Simulation summary

| Crystal | Space group | System | Method | Remark | Result |
|---|---|---|---|---|---|
| ordered WSe0.75Te1.25 | P3m1, no. 156 | substitutional I on the Te site (site 3 of 5), 1/15 substitution | SOGGA11 | - | calculated width of the largest electronic gap close to E_F 0.440 eV; calculated highest occupied to lowest unoccupied eigenvalue gap 0.000 eV |
| ordered Y2Si1.5Ge0.5O7 | P21, no. 4 | - | DFT (r2SCAN) | - | average volume per atom 12.4 Å^3/atom |
| KNaPdS2 | Cmc21 | - | r²SCAN-L | doubtful: it includes the strain energy of another functional's geometry | formation energy from the elements -1.00 eV per atom |
| Mg3N2 | Ia-3 | Ni substituting for Mg, 1 in 24 | DFT-LDA | doubtful: it includes the strain energy of another functional's geometry | substitution energy 3.38 eV |
| RbLiSnCl6 | P312 | - | HSE12 | - | calculated minimum direct energy gap 4.950 eV |
| MnPt2Se6 | - | neutral vacant Pt site in a sheet, 27-atom host supercell | hybrid DFT (HSE06) | doubtful | ionization potential 5.55 eV |
| Ta3Mo | P4/nmm | neutral Mo vacancy, 32-atom cell | DFT (r2SCAN) | - | DOS near E_F (about ±0.4 eV) 1.010 states/eV per atom |
| InAl2NAs2 | P3m1 | - | PET-OMat-S (machine-learned potential) | - | lowest zone-center optical phonon frequency (negative if imaginary) 53.04 cm-1 |
| BeCd4S5 | I-4 | - | DFT (r2SCAN) | - | average volume per atom 22.7 Å^3/atom |
| Ca4BiTe2Br | I4/mmm, no. 139 | (1 0 0)-oriented surface, 12.5 Å thick film | DFT (PBEsol) | - | calculated VBM–CBM gap 1.14 eV |
| HfZr3O | Pm-3m, no. 221 | - | hybrid DFT (HSE06) | - | calculated VBM–CBM gap 0.00 eV |
| AgGa6 | P4/mmm, no. 123 | neutral vacant Ga site (8-fold site), 28-atom host supercell | hybrid DFT (HSE06) | - | DOS near E_F (about ±0.4 eV) 0.340 states/eV per atom |
| CaPt3P | Pm, no. 6 | neutral vacant Ca site, 30-atom host supercell | DFT (PBEsol) | - | DOS near E_F (about ±0.4 eV) 0.400 states/eV per atom |
| SrCaMgP2 | - | slab model of the (110) surface, thickness t ≈ 8 Å (ordered-cell indices), Hg substitution at the outermost Ca sites | MGGAC | - | E_vac − E_CBM 2.60 eV |
| Ta2Ni3PdAu2 | C222, no. 21 | - | DFT (r2SCAN) | - | transverse elastic wave velocity in the polycrystal 1.990 km/s; Debye temperature from elastic wave velocities 275.3 K |
| EuCuSb | P63/mmc, no. 194 | substitutional Pb on the Sb site, 1/8 substitution | DFT (PBEsol) | doubtful | DOS near E_F (about ±0.4 eV) 2.574 states/eV per atom |
| ordered LaGa0.5Al2.5 | Amm2, no. 38 | - | r²SCAN+SOC | - | DOS near E_F (about ±0.4 eV) 0.304 states/eV per atom |
| Nb5Mo | P4/mmm, no. 123 | - | HISS | - | calculated VBM–CBM gap 0.00 eV |
| Co3Pd | - | slab model of the (0001) surface, roughly 8 Å in thickness, outermost Pd sites occupied by Ni | DFT-LDA | - | workfunction 5.11 eV |
| Ge6Si5C3 | Cm, no. 8 | neutral vacant Ge site (site 6 of 6), 28-atom host supercell | HISS | - | DOS near E_F (about ±0.4 eV) 0.038 states/eV per atom |
| Pd4Cu3Al2 | P-3m1, no. 164 | (10-11)-oriented surface, 9.9 Å thick film | DFT (PBEsol) | - | calculated VBM–CBM gap 0.00 eV |
| ordered Cd0.25Hg0.5Zn0.25S | I-42m, no. 121 | (1 0 0)-oriented surface, 14.3 Å thick film | hybrid DFT (HSE06) | - | ionization potential 6.97 eV |
| ScNbFeGe2 | C2/m, no. 12 | - | DFT (r2SCAN) | doubtful: the average over energy may be far from the value at the Fermi level itself, and can even change the other way | DOS near E_F (about ±0.4 eV) 0.670 states/eV per atom |
| A15 Nb3Ge | - | substitutional Fe on the Ge site, 1/8 substitution | hybrid DFT (HSE06) | - | substitution energy 3.03 eV |
| CuSeO4 | Pnma, no. 62 | substitutional Br on the O site (1-fold site), 1/32 substitution | hybrid DFT (HSE06) | - | total spin magnetic moment of the cell 7 μB; maximum local spin moment 0.784 μB |
| AuGaSe2 | Pna21, no. 33 | - | DFT (PBEsol) | - | average volume per atom 24.2 Å^3/atom |
| ordered Sc0.4Ga0.2Al0.4N | R3m, no. 160 | neutral vacant N site (site 4 of 5), 40-atom host supercell, chemical potentials taken from the elemental phases | DFT-LDA | doubtful: it includes the strain energy of another functional's geometry | defect formation enthalpy ΔH_f 4.56 eV |
| Ca6Zn5Ga | C2/m, no. 12 | - | WC | - | DOS near E_F (about ±0.4 eV) 0.612 states/eV per atom |
| Rb4MoS4 | P-43m | neutral S vacancy, 36-atom cell | DFT (r2SCAN) | - | mean outward NN displacement Δr around the defect 0.543 Å; max. displacement of host atoms 0.543 Å |
| Cu2HgGeSe2Te2 | Fmm2, no. 42 | (1 1 0)-oriented surface, 11.9 Å thick film | HSE12 | - | calculated minimum direct energy gap 0.801 eV |
| V5Mo4 | I4/mmm, no. 139 | neutral Mo on the vanadium site (next to 4 Mo and 4 V), 27-atom host supercell | PBEsol+DMFT | - | largest lasting magnetic moment of any d shell in the paramagnetic regime 0.198 μB; maximum instantaneous local moment of a d shell 1.862 μB |
| Rb2HfF6 | P-3m1, no. 164 | substitutional Ca on the Rb site, 1/6 substitution | DFT (PBEsol) | - | substitution energy 1.35 eV |